First-principles data

1. alpha-AgGaO₂: r²SCAN + SOC (remark: The undoped crystal's own electrons and holes change the coefficient by 10 μV/K or more up to 10¹⁸ per cm³ at 900 K, and the second set's often at heavier doping and lower temperature too. Those values hang on the gap, and on giving electrons and holes the same relaxation time. r2SCAN usually makes a gap too narrow. HSE06 gives these bands a gap of 2.01 eV) undoped Seebeck coefficient (600 K) -407 μV/K, undoped Seebeck coefficient (900 K) -267 μV/K
2. triclinic MgGaAlTe₃Se in P1: r²SCAN + SOC undoped Seebeck coefficient (900 K) -447 μV/K